First-principles data

When the SrSnO3(001)/Os(0001) interface is calculated with r2SCAN+rVV10, the interface distance d_int is 1.71 angstrom.
When Si3Ge(112) [P-4m2] [diamond structure (110)] covered by GaAs(110) [F-43m] is calculated with r2SCAN+rVV10 with HSE06 band edges, the VBO (GaAs − Si3Ge) is -0.0966 eV and the CBO (GaAs − Si3Ge) is 0.384 eV.